Calculated properties

* CaScB4 [P6/mmm, hexagonal], (11-20) facet, 6.3 Å film: DFT-HSE06 work function 2.9 eV
* Nb3IrPt2 [P4/mmm], (101) surface, 10.9 Å film: DFT-r2SCAN work function 4.5 eV